Computed values

[r²SCAN+U] ScVSbO6 (space group C2/c): shear modulus = 89.6 GPa, Young's modulus = 230 GPa, Poisson ratio = 0.28, density = 5.13 g/cm³, hydrostatic bulk modulus = 171 GPa, universal anisotropy index = 0.27
[DFT-r2SCAN] intermetallic Sc4Cu3Au (space group Pmmm): states at Fermi level with spin-orbit coupling = 0.65 per eV per atom
[DFT-r2SCAN] C16H24Cl4N2Pd (space group C2): r2SCAN gap without the coupling = 2.09 eV
[DFT-r2SCAN] intermetallic Fe2RuIr6 (space group P-1): energy of formation = -0.04 eV/atom
[DFT-r2SCAN] CaRh4Sb12 (calcium rhodium antimonide) (space group Im-3): interband ε2 (0.5 eV) = 37, interband ε2 (0.75 eV) = 21, interband ε2 (1 eV) = 9.3, interband ε2 (1.25 eV) = 6.5, interband ε2 (1.5 eV) = 14, interband ε2 (2 eV) = 28
[DFT-r2SCAN] Ni6ZnGa (space group P4/mmm): elastic constant (C11) = 254 GPa, elastic constant (C12) = 169 GPa, elastic constant (C13) = 170 GPa, elastic constant (C33) = 254 GPa, elastic constant (C44) = 131 GPa, elastic constant (C66) = 130 GPa
[DFT-r2SCAN] Cs2CO3 (space group P63/mmc): hole mass (in the ab plane) = 9.7 m_e, hole mass (along c) = 24 m_e
[r²SCAN+rVV10] Cs3GdO3 (space group C2/m): electrons per atom (filled shells, Cs 5p) = 5.9, band centre from the valence band top (filled shells, Cs 5p) = -8.02 eV, electrons per atom (filled shells, Gd 5d) = 1.5, band centre from the valence band top (filled shells, Gd 5d) = -1.32 eV, electrons per atom (filled shells, Gd 4f) = 7.1, band centre from the valence band top (filled shells, Gd 4f) = -1.93 eV